DFT results

rutile tin dioxide, technetium at the tin position (TcSn), charge +1, spin 1, about C2h symmetry, nucleus: Sn with 6 O at 2.05 to 2.13 Å, 3.2 Å from the atom with the most spin, mean of 2 alike / PBEsol on HSE06 geometries (remark: the isotropic part lacks core polarization) / Fermi contact term of the ¹¹⁹Sn hyperfine interaction: -483 MHz / axial component b of the tin-119 hyperfine tensor (A∥ = A_iso + 2b): -8.74 MHz